DFT results

## Rh2Sn3 (space group P63/mmc), (11-20) surface, 4.2 Å film
PBEsol results
specific surface energy: 1.18 J m-2

## rhombohedral S2Sb2Te (space group R3m)
PBEsol+D3(BJ)-ATM results
volume per atom: 24.6 Å3/atom

## orthorhombic sodium thallium bromide NaTl3Br4 (space group Cmmm), tellurium substituting for bromine (next to 2 Na and 4 Tl), doped with 12.5% tellurium
PBEsol results
theoretical energy gap between occupied and unoccupied states: 0.000 eV

## orthorhombic ordered In0.4Ga0.6As0.4Sb0.6 (space group Imm2)
r2SCAN results
volume per atom: 28.7 Å3/atom

## trigonal tin platinum selenide Sn2PtSe6 (space group P-31m)
r2SCAN+rVV10 results
theoretical largest eigenvalue gap in the neighborhood of the Fermi level: 1.083 eV
theoretical energy gap between occupied and unoccupied states: 1.083 eV

## orthorhombic intermetallic CaNiIn4(110) slab (space group Cmcm), thickness t = 12.7 Å
LDA results
remark: doubtful: it includes the strain energy of another functional's geometry
specific surface energy: 1.01 J m-2

## tetragonal intermetallic Sc2Pt2In (space group P4/mbm)
PET-OMat-S (machine-learned potential) results
E_form: -1.05 eV per atom

## rhombohedral AcHO(10-10) slab (space group R-3m), thickness t = 7.2 Å
HSE06 results
electron affinity: 1.61 eV

## orthorhombic LiO (lithium peroxide) (space group Pnma), (001) surface plane, thickness t = 9.2 Å
r2SCAN results
electron affinity: 2.00 eV

## tetragonal intermetallic MnFe2CoNi2(110) slab (space group P4mm), thickness t = 5.2 Å
PET-OMat-S (machine-learned potential) results
specific surface energy: 2.37 J m-2

## trigonal I7Nb3Te (space group P3m1)
HSE12s results
theoretical lowest direct band-gap energy E_dir: 1.165 eV

## SrCuS2 (space group Cmcm)
HSE06 results
DOS within ~0.2 eV of E_F: 0.118 states/eV per atom

## orthorhombic tantalum molybdenum tungsten selenide TaMoW2Se8 (space group Pmm2)
GFN1-xTB (tight binding) results
bulk modulus: 53 GPa

## cubic beryllium cadmium sulfide BeCd3S4 (space group P-43m), selenium substituting for sulfur, 1 in every 16 substituted
r2SCAN results
energy of substitution: 0.27 eV

## orthorhombic tantalum vanadium tungsten silicide TaVWSi6(110) slab (space group Fmm2), thickness t = 7.9 Å
PBEsol results
work function φ: 4.80 eV

## tetragonal AsBaMn2P (space group I4mm), tellurium substituting for arsenic, 1 in every 5 substituted
r2SCAN results
a-axis lattice constant: 4.211 Å
unit cell dimension c: 13.20 Å
mean distance between the dopant and its 4 nearest neighbours: 2.792 Å
change in average atomic volume: 18.14 %

## orthorhombic intermetallic Y2Al(010) slab (space group Pnma), thickness t = 5.1 Å
BEEF-vdW results
DOS within ~0.2 eV of E_F: 1.779 states/eV per atom

## orthorhombic intermetallic Ir2Pt(001) slab (space group Cmcm), thickness t = 9.6 Å
vdW-DF results
DOS within ~0.2 eV of E_F: 1.409 states/eV per atom

## monoclinic SbSe4Ti (space group C2/m)
r2SCAN+rVV10 results
DOS within ~0.2 eV of E_F: 0.349 states/eV per atom

## tetragonal intermetallic Ag7Cu3 (space group P4/mmm)
HISS results
theoretical band-gap energy: 0.00 eV

## tetragonal intermetallic Y2HfGa2(100) slab (space group P4/mbm), thickness t = 10.9 Å
HSE06 results
remark: doubtful: it includes the strain energy of another functional's geometry
specific surface energy: 1.75 J m-2

## monoclinic cesium zinc bromide CsZnBr3 (space group C2/m)
PBEsol results
conduction-band effective mass: 0.35 m0

## orthorhombic intermetallic TaNb2Mo3 (space group Pmma), neutral niobium-on-tantalum antisite defect, 24-atom supercell
r2SCAN-L results
DOS within ~0.4 eV of E_F: 0.757 states/eV per atom

## Ba2ScBiO2Te3 (space group Cm)
HSE06 results
remark: doubtful: it includes the strain energy of another functional's geometry
ΔE_mix vs. C2/m Ba2Bi2O2Te3 and C2/m Ba2Sc2O2Te3: 8.714 meV per atom